First-principles data

DFT-r2SCAN predicts that Fe1 Sc2 (I4/mmm, #139) has a theoretical density of 4.34 g/cm³, an energy above the convex hull of competing phases of 110 meV atom⁻¹, a cohesive energy of 4.21 eV per atom and a total density of states (TDOS) at EF of 0.28 per eV per atom. r2SCAN+rVV10 gives Ba7 O8 Y1 (Fm-3m, #225) a theoretical density of 6.20 g/cm³, an energy above the convex hull of competing phases of 51 meV atom⁻¹, a cohesive energy of 5.54 eV per atom and a total density of states (TDOS) at EF of 0.17 per eV per atom. r2SCAN+rVV10 gives CaIn2P2 (P63/mmc) a theoretical density of 4.49 g/cm³, an energy above the convex hull of competing phases of -68 meV atom⁻¹ and a cohesive energy of 3.69 eV per atom. r2SCAN+rVV10 gives In36 Re1 Se18 Te17 (P3m1, #156) a theoretical density of 5.76 g/cm³, an energy above the convex hull of competing phases of 87 meV atom⁻¹, a cohesive energy of 3.15 eV per atom and a total density of states (TDOS) at EF of 0.00 per eV per atom. DFT-r2SCAN gives Ca3 S8 Y4 (R-3m, #166) a theoretical density of 3.47 g/cm³, an energy above the convex hull of competing phases of 15 meV atom⁻¹, a cohesive energy of 5.49 eV per atom and a total density of states (TDOS) at EF of 0.24 per eV per atom. DFT-r2SCAN predicts that Ir1 Mg2 Pm1 (Cmcm, #63) has a theoretical density of 7.22 g/cm³, an energy above the convex hull of competing phases of 15 meV atom⁻¹ and a total density of states (TDOS) at EF of 0.57 per eV per atom. DFT-r2SCAN predicts that Ru1 Si1 Y1 (Pnma, #62) has a theoretical density of 6.76 g/cm³, an energy above the convex hull of competing phases of 20 meV atom⁻¹, a cohesive energy of 5.89 eV per atom and a total density of states (TDOS) at EF of 0.76 per eV per atom. r2SCAN+rVV10 predicts that Cu2 Ga1 Y3 (P2_1/m, #11) has a theoretical density of 5.86 g/cm³, a cohesive energy of 4.43 eV per atom and a total density of states (TDOS) at EF of 0.572 per eV per atom. r2SCAN+rVV10 gives Ca2 K2 O7 Si2 (C2/m, #12) a theoretical density of 2.90 g/cm³, an energy above the convex hull of competing phases of -1 meV atom⁻¹ and a cohesive energy of 5.78 eV per atom. DFT-r2SCAN predicts that Al1 Fe5 Pt6 (Cmmm, #65) has a theoretical density of 14.62 g/cm³, an energy above the convex hull of competing phases of 6 meV atom⁻¹, a cohesive energy of 5.55 eV per atom and a total density of states (TDOS) at EF of 0.53 per eV per atom. In the lab, MnTiO3 (R3c) shows a density of 4.68 g/cm³ (LiNbO3 structure (MnTiO3-II)). r2SCAN+U gives manganese titanate-II a theoretical density of 4.65 g/cm³ and an energy above the convex hull of competing phases of 37 meV atom⁻¹. DFT-r2SCAN gives Ag3 La3 Sb4 (I-43d, #220) a theoretical density of 7.60 g/cm³, an energy above the convex hull of competing phases of 52 meV atom⁻¹ and a cohesive energy of 3.95 eV per atom. DFT-r2SCAN predicts that ZnHf4N3 (P63/mmc) has a theoretical density of 12.60 g/cm³, an energy above the convex hull of competing phases of 62 meV atom⁻¹, a cohesive energy of 6.63 eV per atom and a total density of states (TDOS) at EF of 0.32 per eV per atom. r2SCAN+rVV10 gives (NH4)2C4O6N8·2H2O (P-1, #2) a theoretical density of 1.81 g/cm³, an energy above the convex hull of competing phases of 363 meV atom⁻¹ and a cohesive energy of 4.19 eV per atom. Experimentally, Ca2GeO4 (α) has a density of 3.62 g/cm³. r2SCAN+rVV10 gives calcium orthogermanate (Ca2GeO4) (Pbam, #55) a theoretical density of 4.40 g/cm³, an energy above the convex hull of competing phases of 104 meV atom⁻¹ and a cohesive energy of 5.59 eV per atom. Experiment gives Ni21 P6 Sn2 (Fm-3m) a density of 7.996 g/cm³ (C6Cr23 type, single crystal, X-ray density). DFT-r2SCAN predicts that Ni21 P6 Sn2 (Fm-3m, #225) has a theoretical density of 8.25 g/cm³, an energy above the convex hull of competing phases of 6 meV atom⁻¹, a cohesive energy of 4.70 eV per atom and a total density of states (TDOS) at EF of 0.23 per eV per atom. r2SCAN+rVV10 gives Mg1 O4 Zn3 (Cm, #8) a theoretical density of 5.03 g/cm³, an energy above the convex hull of competing phases of 31 meV atom⁻¹ and a cohesive energy of 4.24 eV per atom. DFT-r2SCAN gives Pd7 Te1 (Fm-3m, #225) a theoretical density of 11.56 g/cm³, an energy above the convex hull of competing phases of 40 meV atom⁻¹, a cohesive energy of 3.99 eV per atom and a total density of states (TDOS) at EF of 1.29 per eV per atom. DFT-r2SCAN predicts that Cu3 Ni3 Sb8 U6 (C2, #5) has a theoretical density of 10.49 g/cm³, an energy above the convex hull of competing phases of -5 meV atom⁻¹, a cohesive energy of 4.51 eV per atom and a total density of states (TDOS) at EF of 0.61 per eV per atom. OFR2 predicts that Fe5IrSi2 (P-4m2) has a theoretical density of 9.68 g/cm³ and a total density of states (TDOS) at EF of 0.53 per eV per atom. r2SCAN0 predicts that Ba1 O27 Sr26 (Fm-3m, #225) has a theoretical density of 5.12 g/cm³ and an energy above the convex hull of competing phases of 4 meV atom⁻¹. DFT-r2SCAN predicts that Al4 Co1 Ge2 U2 (I4/mmm, #139) has a theoretical density of 7.74 g/cm³, an energy above the convex hull of competing phases of -34 meV atom⁻¹, a cohesive energy of 4.65 eV per atom and a total density of states (TDOS) at EF of 0.54 per eV per atom. DFT-r2SCAN gives Ag24 Br1 F7 S8 (R3, #146) a theoretical density of 6.65 g/cm³, an energy above the convex hull of competing phases of 19 meV atom⁻¹ and a cohesive energy of 3.00 eV per atom. DFT-r2SCAN gives InP3 (R-3m) a theoretical density of 4.23 g/cm³, a cohesive energy of 3.28 eV per atom and a total density of states (TDOS) at EF of 0.10 per eV per atom.